Simulation summary

a-WO3:OH (4.1 nm⁻², W native-oxide model) after MoCl5 chemisorption, O-H* + MoCl5 → O-MoCl4* + HCl, reaction MoCl4* + H2 → MoHCl3* + HCl, cell footprint 1.46 nm² / r2SCAN+rVV10 (remark: one patch of a glass that a learned potential made; the precursor's own reaction is doubtful) / H-Cl distance at the transition state (a bond that the reaction forms) 1.33 Å / Mo-H distance at the transition state (a bond that the reaction forms) 1.71 Å / H-H distance at the transition state (a bond that the reaction breaks) 1.47 Å / Mo-Cl distance at the transition state (a bond that the reaction breaks) 2.75 Å / lower bound on the transition state's imaginary frequency 451 cm-1 / zero-point correction to the transition-state energy (relative to the separated reactants) 0.10 eV
amorphous-like RuO2 layer on Ru(0001) with 3.8 surface OH per nm² (modelling Ru's native oxide), reaction O-H* + HfCp2Cl2 → O-Hf(C5H5)2Cl* + HCl (HfCp2Cl2 = dichlorobis(cyclopentadienyl)hafnium), cell footprint 1.57 nm² / r2SCAN+rVV10 (remark: one patch of a glass that a learned potential made) / H-Cl distance at the transition state (a bond that the reaction forms) 1.46 Å / Hf-O distance at the transition state (a bond that the reaction forms) 1.99 Å / O-H distance at the transition state (a bond that the reaction breaks) 1.37 Å / Hf-Cl distance at the transition state (a bond that the reaction breaks) 3.51 Å / lower bound on the transition state's imaginary frequency 436 cm-1 / zero-point correction to the transition-state energy (relative to the separated reactants) -0.15 eV
Ge(100)-(2×1):H with one H per dimer atom, reaction Ge-H* + HfCl4 → Ge-HfCl3* + HCl, cell footprint 1.28 nm² / r2SCAN+rVV10 / H-Cl distance at the transition state (a bond that the reaction forms) 1.41 Å / Hf-Ge distance at the transition state (a bond that the reaction forms) 2.78 Å / Ge-H distance at the transition state (a bond that the reaction breaks) 2.07 Å / lower bound on the transition state's imaginary frequency 240 cm-1